r2SCAN+rVV10 predicts that orthorhombic Hf0.5Zr0.5O2 (space group Pbca, antipolar) (no applied stress, one SQS realization with cell contents Hf16Zr16O64) has an average QTAIM atomic charge of Hf of 2.73 e, an average QTAIM atomic charge of Zr of 2.69 e and an average QTAIM atomic charge of O of -1.36 e. r2SCAN+rVV10 predicts that orthorhombic HfO2 (space group Pbca, antipolar) (pinned to the (111) surface mesh of the polar phase at -2% biaxial strain, own lowest-energy film orientation) has an average QTAIM atomic charge of Hf of 2.73 e and an average QTAIM atomic charge of O of -1.36 e.